Calculated properties

Al on Zn's site with added H near the interface of amorphous Al2O3 on ZnO(11-20), distance from interface 1 into the ZnO: 2.3 Å by r²SCAN (remark: one site in one model; not checked against measurements) -> ΔE_rxn for passivation at EF = (EC + EV)/2 of ZnO (molecular H2 reservoir, negative = exothermic) -0.45 eV
N on Si's site with added H near the interface of SiO2 on Si0.75Ge0.25(001) strained to Si, distance from interface 1 into the Si0.75Ge0.25: 2.4 Å by r²SCAN (remark: one site in one model; includes a wider rearrangement of the stack; not checked against measurements) -> ΔE_rxn for passivation at EF = (EC + EV)/2 of Si0.75Ge0.25 (molecular H2 reservoir, negative = exothermic) -0.24 eV
Si-site Al complexed with H in the vicinity of the interface between SiO2 and basal-plane 4H-SiC, 5.9 Å from the SiO2/4H-SiC(0001) Si-face interface (interface 1), on the 4H-SiC side by r²SCAN (remark: one site in one model; not checked against measurements) -> energy of the passivation reaction with atoms taken from or returned to H2 molecules, for a Fermi level in the middle of the 4H-SiC band gap (negative when exothermic) 1.26 eV